First-principles data

Formula, Symmetry, Theory, ε′(633 nm), Imaginary part of the dielectric function at 633 nm
Y3PtGa5, P-62m, r2SCAN, 15, 31
rhombohedral PtPd₃Mg₄, #166, r2SCAN, -11, 10
Ca2RuPdN, P4/mmm, r2SCAN, -9.8, 8.1
Y3In3HfTe8, R-3m, r2SCAN+rVV10, 14, 6.4
tetragonal Zn₂ZrGe, #139, r2SCAN, 5.8, 27
tetragonal Ga₃Pt₄Sr₂Ge, #115, r2SCAN, -9.7, 17
rhombohedral Ni₇P₃, #148, r2SCAN, -3.4, 16
monoclinic Zr₂ScAs₃, #12, r2SCAN, 6.8, 10
tetragonal Ag₄TeS₄, #87, r2SCAN, 6.8, 2.5
hexagonal hafnium (Hf), #194, r2SCAN, -0.93, 14
monoclinic Ga₃NiCa₂, #8, r2SCAN, -0.72, 21
tetragonal Ga₂MnNb, #123, r2SCAN, -1.3, 22
tetragonal AgCu₂Pt₉, #123, r2SCAN, -19, 22
tetragonal SnIn₃Pt₄La₂, #115, r2SCAN, -5.9, 13
hexagonal In₂Pd₆As, #189, r2SCAN, -4.4, 26
tetragonal ordered Mg₁.₅Zn₀.₅Cu, #123, r2SCAN, -33, 15